Relaxed structures from a DFT study of O3 adsorbed on Ir(111) precovered with 1.9 (EtCp) per nm²

They can include metastable forms and reference structures, such as a clean host or a free molecule. Learned potentials proposed many of the starting structures, and made any amorphous part.

A slab (C21H27Ir150O3), relaxed in rev-vdW-DF2 with the first 100 atoms held:
201
Lattice="13.643 0 0 -6.8215 11.8152 0 0 0 30" pbc="T T F"
Ir 1.364 0.788 6
Ir 4.093 0.788 6
Ir 6.821 0.788 6
Ir 9.55 0.788 6
Ir 12.279 0.788 6
Ir 0 3.151 6
Ir 2.729 3.151 6
Ir 5.457 3.151 6
Ir 8.186 3.151 6
Ir 10.914 3.151 6
Ir -1.364 5.514 6
Ir 1.364 5.514 6
Ir 4.093 5.514 6
Ir 6.822 5.514 6
Ir 9.55 5.514 6
Ir -2.729 7.877 6
Ir 0 7.877 6
Ir 2.729 7.877 6
Ir 5.457 7.877 6
Ir 8.186 7.877 6
Ir -4.093 10.24 6
Ir -1.364 10.24 6
Ir 1.364 10.24 6
Ir 4.093 10.24 6
Ir 6.822 10.24 6
Ir 0 0 8.228
Ir 2.729 0 8.228
Ir 5.457 0 8.228
Ir 8.186 0 8.228
Ir 10.914 0 8.228
Ir -1.364 2.363 8.228
Ir 1.364 2.363 8.228
Ir 4.093 2.363 8.228
Ir 6.822 2.363 8.228
Ir 9.55 2.363 8.228
Ir -2.729 4.726 8.228
Ir 0 4.726 8.228
Ir 2.729 4.726 8.228
Ir 5.457 4.726 8.228
Ir 8.186 4.726 8.228
Ir -4.093 7.089 8.228
Ir -1.364 7.089 8.228
Ir 1.364 7.089 8.228
Ir 4.093 7.089 8.228
Ir 6.821 7.089 8.228
Ir -5.457 9.452 8.228
Ir -2.729 9.452 8.228
Ir 0 9.452 8.228
Ir 2.729 9.452 8.228
Ir 5.457 9.452 8.228
Ir 0 1.575 10.456
Ir 2.729 1.575 10.456
Ir 5.457 1.575 10.456
Ir 8.186 1.575 10.456
Ir 10.914 1.575 10.456
Ir -1.364 3.938 10.456
Ir 1.364 3.938 10.456
Ir 4.093 3.938 10.456
Ir 6.822 3.938 10.456
Ir 9.55 3.938 10.456
Ir -2.729 6.301 10.456
Ir 0 6.301 10.456
Ir 2.729 6.301 10.456
Ir 5.457 6.301 10.456
Ir 8.186 6.301 10.456
Ir -4.093 8.665 10.456
Ir -1.364 8.665 10.456
Ir 1.364 8.665 10.456
Ir 4.093 8.665 10.456
Ir 6.821 8.665 10.456
Ir -5.457 11.027 10.456
Ir -2.729 11.027 10.456
Ir 0 11.027 10.456
Ir 2.729 11.027 10.456
Ir 5.457 11.027 10.456
Ir 1.364 0.788 12.684
Ir 4.093 0.788 12.684
Ir 6.821 0.788 12.684
Ir 9.55 0.788 12.684
Ir 12.279 0.788 12.684
Ir 0 3.151 12.684
Ir 2.729 3.151 12.684
Ir 5.457 3.151 12.684
Ir 8.186 3.151 12.684
Ir 10.914 3.151 12.684
Ir -1.364 5.514 12.684
Ir 1.364 5.514 12.684
Ir 4.093 5.514 12.684
Ir 6.822 5.514 12.684
Ir 9.55 5.514 12.684
Ir -2.729 7.877 12.684
Ir 0 7.877 12.684
Ir 2.729 7.877 12.684
Ir 5.457 7.877 12.684
Ir 8.186 7.877 12.684
Ir -4.093 10.24 12.684
Ir -1.364 10.24 12.684
Ir 1.364 10.24 12.684
Ir 4.093 10.24 12.684
Ir 6.822 10.24 12.684
Ir 8.185 0.011 14.893
Ir 1.385 2.343 14.911
Ir 4.094 2.345 14.933
Ir 6.818 2.363 14.907
Ir 9.533 2.361 14.893
Ir 12.274 2.364 14.871
Ir -2.736 4.742 14.893
Ir -0.001 4.742 14.901
Ir 2.731 4.726 14.885
Ir 5.469 4.718 14.906
Ir 8.162 4.72 14.911
Ir -4.092 7.098 14.889
Ir -1.369 7.088 14.905
Ir 1.35 7.084 14.894
Ir 4.096 7.098 14.898
Ir 6.828 7.108 14.909
Ir -0.008 9.444 14.9
Ir 2.735 9.449 14.896
Ir 5.465 9.454 14.91
Ir -4.056 11.798 14.923
Ir -1.385 11.808 14.945
Ir 4.107 11.813 14.897
Ir 6.828 11.789 14.938
Ir -2.716 9.47 14.954
Ir 8.172 9.463 14.958
Ir -0.067 1.632 17.039
Ir -1.381 3.908 17.044
Ir 4.061 3.978 17.046
Ir 1.391 8.673 17.036
Ir 0.06 11.008 17.041
Ir 2.708 11.037 17.045
Ir 2.677 1.616 17.14
Ir 10.914 1.597 17.058
Ir 1.369 3.948 17.063
Ir 9.567 3.946 17.052
Ir 2.732 6.281 17.058
Ir 5.453 6.288 17.051
Ir 8.188 6.305 17.066
Ir -4.13 8.629 17.055
Ir 4.065 8.63 17.132
Ir -5.439 11.1 17.142
Ir 5.465 1.602 17.203
Ir 8.22 1.561 17.172
Ir -2.762 6.274 17.16
Ir -1.344 8.623 17.22
Ir -2.675 10.996 17.196
Ir 6.838 3.959 17.283
Ir 0.015 6.263 17.264
Ir 6.823 8.656 17.306
Ir 5.444 11.043 17.25
O 2.33 1.131 19.027
O -2.59 10.93 18.982
O -5.135 11.686 19.035
C 6.293 1.278 19.222
C 7.691 1.826 19.23
C -0.872 5.977 19.247
C -2.263 6.55 19.221
C -2.037 8.035 19.244
C 4.476 8.84 19.205
C 4.606 10.328 19.247
C 5.333 2.339 19.278
C 7.486 3.318 19.283
C 6.081 3.625 19.314
C 0.101 7.031 19.306
C -0.633 8.326 19.29
C 5.893 8.345 19.283
C 6.796 9.458 19.346
C 5.981 10.71 19.328
H 10.573 1.633 19.527
H 8.489 6.443 19.509
H 6.063 0.272 19.584
H -0.697 4.975 19.647
H -2.785 8.745 19.605
H 3.783 10.953 19.598
H 4.325 2.223 19.68
H 8.251 3.976 19.697
H 6.117 7.359 19.698
H -0.218 9.242 19.711
H 5.654 4.525 19.758
H 1.088 6.926 19.751
H 7.787 9.439 19.8
H 6.342 11.632 19.78
H 3.387 7.144 19.945
H 2.48 8.666 19.95
H 8.61 0.098 20.084
H 10.387 4.87 20.087
C 3.47 8.225 20.163
C 8.576 1.182 20.297
C -3.176 5.953 20.289
C 9.08 6.564 20.44
C 9.987 1.731 20.463
H 9.984 2.798 20.73
H 9.128 7.642 20.659
H 10.524 1.192 21.258
H 8.041 1.285 21.264
H -2.644 6.046 21.259
H 8.53 6.08 21.262
C 3.838 8.447 21.636
H 4.813 7.997 21.878
H 3.898 9.521 21.874
H 3.085 7.997 22.299

A slab (C21H27Ir150O3), relaxed in rev-vdW-DF2 with the first 100 atoms held:
201
Lattice="13.643 0 0 -6.8215 11.8152 0 0 0 30" pbc="T T F"
Ir 1.364 0.788 6
Ir 4.093 0.788 6
Ir 6.821 0.788 6
Ir 9.55 0.788 6
Ir 12.279 0.788 6
Ir 0 3.151 6
Ir 2.729 3.151 6
Ir 5.457 3.151 6
Ir 8.186 3.151 6
Ir 10.914 3.151 6
Ir -1.364 5.514 6
Ir 1.364 5.514 6
Ir 4.093 5.514 6
Ir 6.822 5.514 6
Ir 9.55 5.514 6
Ir -2.729 7.877 6
Ir 0 7.877 6
Ir 2.729 7.877 6
Ir 5.457 7.877 6
Ir 8.186 7.877 6
Ir -4.093 10.24 6
Ir -1.364 10.24 6
Ir 1.364 10.24 6
Ir 4.093 10.24 6
Ir 6.822 10.24 6
Ir 0 0 8.228
Ir 2.729 0 8.228
Ir 5.457 0 8.228
Ir 8.186 0 8.228
Ir 10.914 0 8.228
Ir -1.364 2.363 8.228
Ir 1.364 2.363 8.228
Ir 4.093 2.363 8.228
Ir 6.822 2.363 8.228
Ir 9.55 2.363 8.228
Ir -2.729 4.726 8.228
Ir 0 4.726 8.228
Ir 2.729 4.726 8.228
Ir 5.457 4.726 8.228
Ir 8.186 4.726 8.228
Ir -4.093 7.089 8.228
Ir -1.364 7.089 8.228
Ir 1.364 7.089 8.228
Ir 4.093 7.089 8.228
Ir 6.821 7.089 8.228
Ir -5.457 9.452 8.228
Ir -2.729 9.452 8.228
Ir 0 9.452 8.228
Ir 2.729 9.452 8.228
Ir 5.457 9.452 8.228
Ir 0 1.575 10.456
Ir 2.729 1.575 10.456
Ir 5.457 1.575 10.456
Ir 8.186 1.575 10.456
Ir 10.914 1.575 10.456
Ir -1.364 3.938 10.456
Ir 1.364 3.938 10.456
Ir 4.093 3.938 10.456
Ir 6.822 3.938 10.456
Ir 9.55 3.938 10.456
Ir -2.729 6.301 10.456
Ir 0 6.301 10.456
Ir 2.729 6.301 10.456
Ir 5.457 6.301 10.456
Ir 8.186 6.301 10.456
Ir -4.093 8.665 10.456
Ir -1.364 8.665 10.456
Ir 1.364 8.665 10.456
Ir 4.093 8.665 10.456
Ir 6.821 8.665 10.456
Ir -5.457 11.027 10.456
Ir -2.729 11.027 10.456
Ir 0 11.027 10.456
Ir 2.729 11.027 10.456
Ir 5.457 11.027 10.456
Ir 1.364 0.788 12.684
Ir 4.093 0.788 12.684
Ir 6.821 0.788 12.684
Ir 9.55 0.788 12.684
Ir 12.279 0.788 12.684
Ir 0 3.151 12.684
Ir 2.729 3.151 12.684
Ir 5.457 3.151 12.684
Ir 8.186 3.151 12.684
Ir 10.914 3.151 12.684
Ir -1.364 5.514 12.684
Ir 1.364 5.514 12.684
Ir 4.093 5.514 12.684
Ir 6.822 5.514 12.684
Ir 9.55 5.514 12.684
Ir -2.729 7.877 12.684
Ir 0 7.877 12.684
Ir 2.729 7.877 12.684
Ir 5.457 7.877 12.684
Ir 8.186 7.877 12.684
Ir -4.093 10.24 12.684
Ir -1.364 10.24 12.684
Ir 1.364 10.24 12.684
Ir 4.093 10.24 12.684
Ir 6.822 10.24 12.684
Ir 2.73 0.046 14.926
Ir 5.437 0.009 14.941
Ir 8.181 0.012 14.9
Ir 1.376 2.358 14.939
Ir 4.079 2.353 14.938
Ir 6.812 2.364 14.909
Ir 9.539 2.357 14.898
Ir 12.278 2.361 14.898
Ir -2.71 4.705 14.905
Ir -0.014 4.727 14.892
Ir 2.724 4.731 14.894
Ir 5.47 4.722 14.898
Ir 8.164 4.712 14.906
Ir -1.351 7.078 14.899
Ir 1.345 7.083 14.901
Ir 4.095 7.098 14.894
Ir 6.822 7.1 14.897
Ir 9.547 7.084 14.871
Ir 2.737 9.449 14.899
Ir -2.737 9.481 14.915
Ir -0.002 9.456 14.881
Ir 5.46 9.457 14.913
Ir 8.163 9.466 14.933
Ir 4.111 11.809 14.907
Ir 6.828 11.795 14.959
Ir 9.555 3.949 17.046
Ir 4.084 4.004 17.038
Ir -2.757 6.308 17.034
Ir 2.738 6.322 17.045
Ir 5.452 6.289 17.046
Ir -4.087 8.577 17.037
Ir -0.054 1.565 17.055
Ir 10.898 1.573 17.064
Ir 1.355 4.008 17.098
Ir 8.202 6.3 17.066
Ir -1.362 8.668 17.059
Ir 1.348 8.68 17.063
Ir 4.053 8.654 17.13
Ir -5.392 11.001 17.138
Ir 0.017 10.989 17.051
Ir 2.701 11.031 17.051
Ir 2.7 1.649 17.174
Ir 5.47 1.565 17.217
Ir 8.208 1.559 17.167
Ir -2.723 10.966 17.154
Ir -1.392 3.932 17.257
Ir 6.841 3.961 17.279
Ir -0.02 6.348 17.326
Ir 6.825 8.636 17.268
Ir 5.446 11.032 17.299
O 2.501 1.707 18.954
O -3.316 10.924 19.035
O -4.731 10.976 19.034
C 6.3 1.278 19.235
C 7.704 1.822 19.23
C -0.436 3.599 19.239
C 0.908 4.237 19.166
C 4.431 8.903 19.205
C 5.352 2.349 19.289
C 7.507 3.315 19.278
C 6.104 3.628 19.313
C -1.449 4.619 19.308
C 0.646 5.7 19.312
C 5.788 8.279 19.262
C 6.801 9.285 19.339
C 4.704 10.38 19.276
C 6.118 10.614 19.346
C -0.769 5.952 19.403
H 10.574 1.699 19.529
H 6.088 0.279 19.625
H -0.565 2.582 19.617
H 5.923 7.256 19.621
H -0.352 8.798 19.615
H 4.33 2.244 19.661
H 1.722 3.776 19.737
H 8.276 3.975 19.683
H 1.394 6.37 19.735
H 3.956 11.062 19.682
H -2.429 4.476 19.767
H 5.682 4.531 19.758
H -2.401 7.292 19.793
H 7.779 9.145 19.795
H 6.59 11.487 19.798
H 2.398 8.769 19.886
H 3.309 7.255 19.97
H 8.661 0.101 20.062
C 3.382 8.342 20.15
C -1.434 7.015 20.249
C 8.596 1.18 20.291
C 9.99 1.767 20.469
C -0.62 8.268 20.546
H 9.953 2.829 20.757
H 0.312 8.03 21.082
H -1.685 6.515 21.206
H -1.205 8.963 21.166
H 10.543 1.231 21.257
H 8.057 1.255 21.258
C 3.7 8.612 21.626
H 3.738 9.692 21.836
H 4.672 8.182 21.913
H 2.931 8.171 22.278

A slab (C21H27Ir150O3), relaxed in rev-vdW-DF2 with the first 100 atoms held:
201
Lattice="13.643 0 0 -6.8215 11.8152 0 0 0 30" pbc="T T F"
Ir 1.364 0.788 6
Ir 4.093 0.788 6
Ir 6.821 0.788 6
Ir 9.55 0.788 6
Ir 12.279 0.788 6
Ir 0 3.151 6
Ir 2.729 3.151 6
Ir 5.457 3.151 6
Ir 8.186 3.151 6
Ir 10.914 3.151 6
Ir -1.364 5.514 6
Ir 1.364 5.514 6
Ir 4.093 5.514 6
Ir 6.822 5.514 6
Ir 9.55 5.514 6
Ir -2.729 7.877 6
Ir 0 7.877 6
Ir 2.729 7.877 6
Ir 5.457 7.877 6
Ir 8.186 7.877 6
Ir -4.093 10.24 6
Ir -1.364 10.24 6
Ir 1.364 10.24 6
Ir 4.093 10.24 6
Ir 6.822 10.24 6
Ir 0 0 8.228
Ir 2.729 0 8.228
Ir 5.457 0 8.228
Ir 8.186 0 8.228
Ir 10.914 0 8.228
Ir -1.364 2.363 8.228
Ir 1.364 2.363 8.228
Ir 4.093 2.363 8.228
Ir 6.822 2.363 8.228
Ir 9.55 2.363 8.228
Ir -2.729 4.726 8.228
Ir 0 4.726 8.228
Ir 2.729 4.726 8.228
Ir 5.457 4.726 8.228
Ir 8.186 4.726 8.228
Ir -4.093 7.089 8.228
Ir -1.364 7.089 8.228
Ir 1.364 7.089 8.228
Ir 4.093 7.089 8.228
Ir 6.821 7.089 8.228
Ir -5.457 9.452 8.228
Ir -2.729 9.452 8.228
Ir 0 9.452 8.228
Ir 2.729 9.452 8.228
Ir 5.457 9.452 8.228
Ir 0 1.575 10.456
Ir 2.729 1.575 10.456
Ir 5.457 1.575 10.456
Ir 8.186 1.575 10.456
Ir 10.914 1.575 10.456
Ir -1.364 3.938 10.456
Ir 1.364 3.938 10.456
Ir 4.093 3.938 10.456
Ir 6.822 3.938 10.456
Ir 9.55 3.938 10.456
Ir -2.729 6.301 10.456
Ir 0 6.301 10.456
Ir 2.729 6.301 10.456
Ir 5.457 6.301 10.456
Ir 8.186 6.301 10.456
Ir -4.093 8.665 10.456
Ir -1.364 8.665 10.456
Ir 1.364 8.665 10.456
Ir 4.093 8.665 10.456
Ir 6.821 8.665 10.456
Ir -5.457 11.027 10.456
Ir -2.729 11.027 10.456
Ir 0 11.027 10.456
Ir 2.729 11.027 10.456
Ir 5.457 11.027 10.456
Ir 1.364 0.788 12.684
Ir 4.093 0.788 12.684
Ir 6.821 0.788 12.684
Ir 9.55 0.788 12.684
Ir 12.279 0.788 12.684
Ir 0 3.151 12.684
Ir 2.729 3.151 12.684
Ir 5.457 3.151 12.684
Ir 8.186 3.151 12.684
Ir 10.914 3.151 12.684
Ir -1.364 5.514 12.684
Ir 1.364 5.514 12.684
Ir 4.093 5.514 12.684
Ir 6.822 5.514 12.684
Ir 9.55 5.514 12.684
Ir -2.729 7.877 12.684
Ir 0 7.877 12.684
Ir 2.729 7.877 12.684
Ir 5.457 7.877 12.684
Ir 8.186 7.877 12.684
Ir -4.093 10.24 12.684
Ir -1.364 10.24 12.684
Ir 1.364 10.24 12.684
Ir 4.093 10.24 12.684
Ir 6.822 10.24 12.684
Ir 1.36 2.369 14.838
Ir 2.731 0.016 14.9
Ir 10.919 0.001 14.91
Ir 12.274 2.345 14.926
Ir 4.097 2.377 14.903
Ir 6.822 2.372 14.901
Ir 9.567 2.356 14.908
Ir -2.719 4.727 14.889
Ir 0.012 4.747 14.933
Ir 2.731 4.717 14.918
Ir 5.46 4.724 14.905
Ir 8.17 4.706 14.905
Ir -4.084 7.081 14.883
Ir -1.363 7.092 14.916
Ir 1.355 7.086 14.901
Ir 4.097 7.088 14.902
Ir 6.816 7.085 14.895
Ir -0.009 9.443 14.895
Ir -5.461 9.48 14.912
Ir -2.71 9.47 14.937
Ir 2.73 9.459 14.902
Ir 5.464 9.467 14.906
Ir -1.381 11.804 14.922
Ir 1.371 11.813 14.9
Ir -6.818 11.809 14.956
Ir 5.461 1.546 17.04
Ir 8.172 1.576 17.049
Ir -1.392 3.937 17.048
Ir 2.717 6.32 17.046
Ir 8.204 6.306 17.047
Ir -4.129 8.612 17.025
Ir 1.384 8.679 17.044
Ir 0.036 1.611 17.068
Ir 2.738 1.621 17.069
Ir 9.551 3.94 17.06
Ir 1.363 3.95 17.128
Ir 4.089 8.642 17.052
Ir 6.824 8.648 17.07
Ir 0.007 11.043 17.063
Ir -2.762 6.278 17.168
Ir 5.461 6.336 17.159
Ir -1.37 8.678 17.239
Ir -5.422 10.97 17.158
Ir -2.747 11.031 17.177
Ir 2.695 11.012 17.164
Ir 10.907 1.588 17.265
Ir 6.848 3.937 17.276
Ir 4.101 3.958 17.25
Ir 0.003 6.292 17.28
Ir 5.462 11.001 17.262
O 1.4 2.356 18.462
O -4.82 10.998 19.048
O -3.384 11.073 19.063
C 5.458 5.757 19.217
C -2.266 6.595 19.227
C -2.064 8.088 19.23
C 3.196 11.299 19.222
C 10.242 0.971 19.266
C 11.65 1.259 19.304
C 4.705 3.461 19.301
C 6.194 3.458 19.313
C 4.273 4.83 19.254
C 6.638 4.825 19.265
C -0.863 6.045 19.28
C 0.091 7.12 19.317
C -0.665 8.402 19.297
C 4.586 10.726 19.264
C 5.563 11.778 19.302
H 9.831 4.164 19.522
H 3.311 5.167 19.649
H -2.839 8.761 19.609
H 9.48 1.636 19.68
H 12.09 2.159 19.735
H 4.117 2.641 19.717
H -0.656 5.055 19.69
H 7.591 5.162 19.676
H -0.266 9.319 19.729
H 4.765 9.727 19.666
H 6.567 11.684 19.722
H 6.76 2.636 19.755
H 1.088 7.045 19.754
H 4.54 7.511 20.03
H 6.308 7.574 19.995
H 2.093 9.644 20.018
H 1.206 11.175 20.018
H 9.416 6.607 20.082
C 5.451 6.911 20.209
C 2.196 10.726 20.215
C -3.255 6.127 20.295
C 10.209 4.623 20.459
H 11.155 4.12 20.711
H 9.492 4.402 21.265
H -2.911 6.548 21.262
C 5.492 6.442 21.669
C 2.606 10.959 21.675
H 9.515 0.218 21.9
H 4.636 5.792 21.907
H 6.411 5.873 21.881
H 3.578 10.492 21.897
H 5.465 7.301 22.356
H 1.861 10.532 22.363

A slab (C21H27Ir150O3), relaxed in rev-vdW-DF2 with the first 100 atoms held:
201
Lattice="13.643 0 0 -6.8215 11.8152 0 0 0 30" pbc="T T F"
Ir 1.364 0.788 6
Ir 4.093 0.788 6
Ir 6.821 0.788 6
Ir 9.55 0.788 6
Ir 12.279 0.788 6
Ir 0 3.151 6
Ir 2.729 3.151 6
Ir 5.457 3.151 6
Ir 8.186 3.151 6
Ir 10.914 3.151 6
Ir -1.364 5.514 6
Ir 1.364 5.514 6
Ir 4.093 5.514 6
Ir 6.822 5.514 6
Ir 9.55 5.514 6
Ir -2.729 7.877 6
Ir 0 7.877 6
Ir 2.729 7.877 6
Ir 5.457 7.877 6
Ir 8.186 7.877 6
Ir -4.093 10.24 6
Ir -1.364 10.24 6
Ir 1.364 10.24 6
Ir 4.093 10.24 6
Ir 6.822 10.24 6
Ir 0 0 8.228
Ir 2.729 0 8.228
Ir 5.457 0 8.228
Ir 8.186 0 8.228
Ir 10.914 0 8.228
Ir -1.364 2.363 8.228
Ir 1.364 2.363 8.228
Ir 4.093 2.363 8.228
Ir 6.822 2.363 8.228
Ir 9.55 2.363 8.228
Ir -2.729 4.726 8.228
Ir 0 4.726 8.228
Ir 2.729 4.726 8.228
Ir 5.457 4.726 8.228
Ir 8.186 4.726 8.228
Ir -4.093 7.089 8.228
Ir -1.364 7.089 8.228
Ir 1.364 7.089 8.228
Ir 4.093 7.089 8.228
Ir 6.821 7.089 8.228
Ir -5.457 9.452 8.228
Ir -2.729 9.452 8.228
Ir 0 9.452 8.228
Ir 2.729 9.452 8.228
Ir 5.457 9.452 8.228
Ir 0 1.575 10.456
Ir 2.729 1.575 10.456
Ir 5.457 1.575 10.456
Ir 8.186 1.575 10.456
Ir 10.914 1.575 10.456
Ir -1.364 3.938 10.456
Ir 1.364 3.938 10.456
Ir 4.093 3.938 10.456
Ir 6.822 3.938 10.456
Ir 9.55 3.938 10.456
Ir -2.729 6.301 10.456
Ir 0 6.301 10.456
Ir 2.729 6.301 10.456
Ir 5.457 6.301 10.456
Ir 8.186 6.301 10.456
Ir -4.093 8.665 10.456
Ir -1.364 8.665 10.456
Ir 1.364 8.665 10.456
Ir 4.093 8.665 10.456
Ir 6.821 8.665 10.456
Ir -5.457 11.027 10.456
Ir -2.729 11.027 10.456
Ir 0 11.027 10.456
Ir 2.729 11.027 10.456
Ir 5.457 11.027 10.456
Ir 1.364 0.788 12.684
Ir 4.093 0.788 12.684
Ir 6.821 0.788 12.684
Ir 9.55 0.788 12.684
Ir 12.279 0.788 12.684
Ir 0 3.151 12.684
Ir 2.729 3.151 12.684
Ir 5.457 3.151 12.684
Ir 8.186 3.151 12.684
Ir 10.914 3.151 12.684
Ir -1.364 5.514 12.684
Ir 1.364 5.514 12.684
Ir 4.093 5.514 12.684
Ir 6.822 5.514 12.684
Ir 9.55 5.514 12.684
Ir -2.729 7.877 12.684
Ir 0 7.877 12.684
Ir 2.729 7.877 12.684
Ir 5.457 7.877 12.684
Ir 8.186 7.877 12.684
Ir -4.093 10.24 12.684
Ir -1.364 10.24 12.684
Ir 1.364 10.24 12.684
Ir 4.093 10.24 12.684
Ir 6.822 10.24 12.684
Ir 1.359 2.369 14.838
Ir 2.73 0.016 14.901
Ir 10.918 0.001 14.911
Ir 12.273 2.346 14.927
Ir 4.097 2.377 14.903
Ir 6.822 2.372 14.9
Ir 9.567 2.356 14.907
Ir -2.721 4.727 14.89
Ir 0.011 4.746 14.934
Ir 2.73 4.718 14.919
Ir 5.459 4.724 14.906
Ir 8.169 4.706 14.907
Ir -4.086 7.082 14.881
Ir -1.363 7.093 14.911
Ir 1.354 7.086 14.901
Ir 4.097 7.087 14.902
Ir 6.815 7.084 14.894
Ir -0.01 9.442 14.897
Ir -5.462 9.481 14.912
Ir -2.71 9.471 14.936
Ir 2.73 9.459 14.902
Ir 5.463 9.467 14.906
Ir -1.382 11.804 14.922
Ir 1.371 11.813 14.901
Ir -6.819 11.809 14.957
Ir 5.46 1.546 17.04
Ir 8.172 1.577 17.048
Ir 2.718 6.321 17.046
Ir 8.204 6.305 17.046
Ir -4.13 8.613 17.024
Ir 1.383 8.678 17.045
Ir 0.036 1.61 17.068
Ir 2.738 1.62 17.069
Ir -1.396 3.935 17.051
Ir 1.364 3.949 17.128
Ir 9.553 3.94 17.062
Ir -2.756 6.283 17.147
Ir 4.09 8.641 17.052
Ir 6.825 8.648 17.07
Ir 0.007 11.043 17.064
Ir 4.1 3.96 17.249
Ir 5.464 6.335 17.161
Ir -1.368 8.678 17.244
Ir -5.421 10.971 17.159
Ir -2.745 11.03 17.178
Ir 2.695 11.011 17.163
Ir 10.903 1.59 17.268
Ir 6.85 3.937 17.277
Ir 0.005 6.292 17.274
Ir 5.463 11.003 17.263
O 1.399 2.354 18.463
O -4.819 11.003 19.049
O -3.382 11.068 19.064
C 5.468 5.753 19.219
C -2.276 6.578 19.206
C -2.078 8.069 19.239
C 3.195 11.292 19.222
C 10.233 0.966 19.269
C 11.638 1.263 19.309
C 6.183 3.446 19.312
C 4.694 3.463 19.299
C 4.275 4.836 19.254
C 6.641 4.809 19.268
C -0.875 6.028 19.265
C 0.078 7.103 19.317
C -0.68 8.385 19.305
C 4.589 10.728 19.265
C 5.559 11.786 19.305
H 3.315 5.181 19.647
H -2.856 8.742 19.612
H 9.465 1.627 19.677
H 12.07 2.166 19.743
H 4.099 2.647 19.715
H 6.74 2.617 19.75
H -0.679 5.032 19.672
H 7.597 5.132 19.685
H -0.282 9.3 19.743
H 4.774 9.73 19.668
H 6.562 11.697 19.725
H 1.073 7.026 19.761
H 10.226 4.933 19.993
H 9.381 6.488 19.993
H 4.562 7.513 20.031
H 6.33 7.567 19.995
H 2.096 9.628 20.003
H 1.206 11.157 20.022
C -3.286 6.011 20.194
C 5.469 6.909 20.21
C 2.198 10.708 20.211
C -2.883 6.239 21.656
C 5.509 6.442 21.672
C 2.61 10.925 21.673
H 9.518 0.181 21.91
H -1.923 5.752 21.889
H 4.65 5.798 21.911
H 6.426 5.87 21.884
H -2.777 7.312 21.878
H 3.583 10.457 21.888
H 10.002 5.829 22.339
H 5.487 7.303 22.356
H 1.867 10.489 22.357
